Task: estimate the OFR2 result for Ge₃OSe₅ in P1.
Answer: calculated bandgap energy 1.09 eV

Task: estimate the HSE06 result for Pd₂SiY in P6₃/mmc.
Answer: calculated bandgap energy 0.00 eV

Task: estimate the r2SCAN result for a (001)-cut slab of C₂Nb₂V (around 11 Å in thickness, indices relative to the ordered structure's axes, outermost V exchanged for W).
Answer: calculated bandgap energy 0.00 eV

Q: What does HSE06+D3 give for a sheet of ZrP2O6F2 in P-3m1 (3 layers)?
A: The calculated bandgap energy is 6.12 eV.

Task: estimate the HSE06 result for marcasite FeS2 in Pnnm.
Answer: calculated bandgap energy 2.18 eV

Q: What does HSE06+D3(BJ) give for a two-dimensional structure of S₂Se₆Sn₃Ta in P2/m (number of layers: 2)?
A: The calculated bandgap energy is 0.00 eV.

Q: What does mBEEF give for PtPd3 in I4/mmm?
A: The calculated bandgap energy is 0.00 eV.

Q: What does r²SCAN+D4 give for a sheet of CaPS3 in R-3 (1 layer)?
A: The calculated bandgap energy is 3.24 eV.

Q: What does HSE06 give for a (110) film of InMnI3 (about 8 Å thick (on the ordered crystal's own axes), with Cl for the outermost I)?
A: The calculated bandgap energy is 3.09 eV.

Q: What does HSE06 give for the (100) surface of La4RuIr in Cmmm (4.7 Å film)?
A: The calculated bandgap energy is 0.00 eV.

Task: estimate the HSE06 result for As₂Ga₃In₃Sb₄ in C222.
Answer: calculated bandgap energy 0.00 eV

Task: estimate the PBEsol result for AsCdInS in R3m (remark: doubtful: the gap is so narrow that the bands may be crossed or inverted).
Answer: calculated bandgap energy 0.04 eV

Task: estimate the HSE06 result for a (101̄1)-cut slab of Ga₈MgPd₆ (~12 Å thick, indexed on the ordered crystal's axes).
Answer: calculated bandgap energy 0.00 eV

Task: estimate the HSE06 result for a (001)-cut slab of AlAu₂ (~11 Å thick).
Answer: calculated bandgap energy 0.00 eV

Task: estimate the HSE06 result for the (100) surface plane of Ag₃PTe₄ in Pmn2₁ (slab thickness = 8.7 Å).
Answer: calculated bandgap energy 1.61 eV

Task: estimate the HISS result for MgPb₂S₃ in P3̄m1.
Answer: calculated bandgap energy 1.11 eV